crystal & space group & case & functional & result \\
\hline
tetragonal Fe1 La1 N1 Sn1 & No. 129 & spins alternating (110) planes & HSE06 & magnetic moment 0.0 Bohr magnetons per atom \\
monoclinic S1 Sn4 Te5 & No. 12 & - & r2SCAN & calculated density 6.074 g/cm3; average nearest-neighbor distance 2.945 Å; unit-cell edge length a 18.20 Å; length of lattice vector b 4.278 Å; lattice parameter c 8.382 Å; conventional unit cell angle β 106.4 ° \\
SrTaNO2 & Pmc21 & -1% uniaxial strain along [010] & r2SCAN & electron band mass 0.59 m_e \\
tetragonal N2 Ni1 Sn1 & No. 122 & - & MACE-MPA-0 (machine-learned potential) & VRH shear modulus G 24.20 GPa; polycrystalline Young's modulus (Hill) 67.63 GPa; C11 121.4 GPa; C12 98.16 GPa; C13 103.3 GPa; C33 144.3 GPa \\